{"formula": "Al1 As1 Ga2 Sb2", "sg": "Pm", "case": "Sn_Ga center (site 3 of 4), 1 in 8", "xc": "GGA-PBEsol", "calculated HOMO-LUMO gap [eV]": 0.000}
{"formula": "Ir1 P1 Ti1", "sg": "P31m", "xc": "WC", "calculated HOMO-LUMO gap [eV]": 0.000}
{"formula": "ordered In0.75Al0.25Sb", "sg": "Pm", "case": "V_Al⁰ center, 32-atom cell", "xc": "MS1", "calculated HOMO-LUMO gap [eV]": 0.000}
{"formula": "ordered In0.25Ga0.75P0.5As0.5", "sg": "R3m", "case": "As_i⁰ center, 48-atom cell", "xc": "HSE06", "calculated HOMO-LUMO gap [eV]": 0.000}
{"formula": "Bi2Sb4S2Te7", "sg": "P3m1", "case": "neutral Sb vacancy (site 3 of 4), 45-atom cell", "xc": "HSE06+D3(BJ)", "remark": "doubtful: a missing or small moment may come from starting with too little spin, or none", "calculated HOMO-LUMO gap [eV]": 0.000}
{"formula": "Sb3Te2S", "sg": "P-3m1", "case": "Bi substituting for Sb (site 2 of 3), 1 in 18", "xc": "HISS", "remark": "doubtful: the k-points may have missed a band edge, or a crossing of bands", "calculated HOMO-LUMO gap [eV]": 0.152}
{"formula": "Pb3 Se4 Sn1", "sg": "Pmn2_1", "case": "Sb_Pb center (site 1 of 2), 1 in 12", "xc": "GGA-PBEsol", "calculated HOMO-LUMO gap [eV]": 0.000}
{"formula": "As2 Ga4 In3 P5", "sg": "R3m", "case": "Si_Ga center (site 3 of 4), 1 in 12", "xc": "GGA-PBEsol", "remark": "doubtful: it relaxed to a cell whose proportions differ from the given one's by over 8%", "calculated HOMO-LUMO gap [eV]": 0.000}
{"formula": "PoI4 (polonium tetraiodide)", "sg": "P-1", "case": "Se_I center (2-fold site), 1 in 24", "xc": "DD-r²SCANH", "calculated HOMO-LUMO gap [eV]": 1.580, "M_tot per cell [μ_B]": 1, "largest local spin magnetic moment μ_spin [μ_B]": 0.431}
{"formula": "GaBAs2", "sg": "P3m1", "xc": "BEEF-vdW", "calculated HOMO-LUMO gap [eV]": 0.044}
{"formula": "In2 N6 Sc3 Y1", "sg": "P2/m", "case": "V_N⁰ center (next to 4 In and 2 Sc), 24-atom cell", "xc": "r²SCAN", "calculated HOMO-LUMO gap [eV]": 0.000}
{"formula": "ordered In0.5Ga0.5Se0.125Te0.875", "sg": "Pm", "xc": "vdW-DF3-opt2", "calculated HOMO-LUMO gap [eV]": 0.186}
{"formula": "ordered InP0.5As0.375Sb0.125", "sg": "Cm", "xc": "r²SCAN+D4", "calculated HOMO-LUMO gap [eV]": 0.068}
{"formula": "Al1 In6 Sb7", "sg": "Cm", "case": "Pb_In center (site 4 of 6), 1 in 18", "xc": "r²SCAN+rVV10", "calculated HOMO-LUMO gap [eV]": 0.000}
{"formula": "ordered In0.875Ga0.125P0.125As0.875", "sg": "P1", "case": "V_As⁰ center (site 3 of 7), 32-atom cell", "xc": "LDA", "calculated HOMO-LUMO gap [eV]": 0.000}
{"formula": "ordered Ge0.6Si0.4", "sg": "I4_1/amd", "case": "H_i⁰ center, 30-atom cell", "xc": "LDA", "calculated HOMO-LUMO gap [eV]": 0.000}
{"formula": "Bi2 Ca1 In2", "sg": "P6_3/mmc", "case": "Ta_Ca center, 1 in 6", "xc": "WC", "remark": "doubtful: the moment doesn't fit the electron count, so bands are partly filled on this k-mesh", "calculated HOMO-LUMO gap [eV]": 0.000}
{"formula": "Ga3AlP2Sb2", "sg": "Pmm2", "case": "Hg substituting for Ga (site 2 of 3), 4.17% Hg", "xc": "vdW-DF-cx", "calculated HOMO-LUMO gap [eV]": 0.000}
{"formula": "La2 Lu2 O9 Y2", "sg": "P-3m1", "case": "Hf_Y center, 1 in 6", "xc": "r²SCAN", "calculated HOMO-LUMO gap [eV]": 0.677}
{"formula": "NaBaCoH6", "sg": "F-43m", "case": "Y substituting for Ba, 1 in 4", "xc": "HSE06", "calculated HOMO-LUMO gap [eV]": 0.000}
{"formula": "Al2 C1 Nb3", "sg": "P4_132", "case": "Tl_Al center, 1 in 8", "xc": "WC", "calculated HOMO-LUMO gap [eV]": 0.000}
{"formula": "Cd1 O6 Zn5", "sg": "Cm", "case": "N_O center (site 5 of 6), 8.33% N", "xc": "TPSSh", "remark": "doubtful: the run may have ended in a false, metastable or unconverged electronic or spin state", "calculated HOMO-LUMO gap [eV]": 0.000}
{"formula": "CuMoO4 (copper(II) molybdate)", "sg": "Cmcm", "xc": "HSE06", "calculated HOMO-LUMO gap [eV]": 3.504, "largest local spin magnetic moment μ_spin [μ_B]": 0.786}
{"formula": "Ge13 Si1", "sg": "R3", "case": "V_Ge⁰ center (site 5 of 5), 42-atom cell", "xc": "HSE06", "calculated HOMO-LUMO gap [eV]": 0.000}